Simulation summary

| Formula | Symmetry | Case | Theory | Result |
|---|---|---|---|---|
| Pt3Ni2In | P4/mmm, no. 123 | on the lattice of Pt3Ni2Au | PBEsol+DMFT | maximum PM-phase persistent d-shell moment 0.384 μ_B; maximum instantaneous local moment of a d shell 1.061 μ_B; quasiparticle mass enhancement 1.803 |
| SrCdSi | P63/mmc | - | DFT-r2SCAN | volume 26.5 Å³ per atom |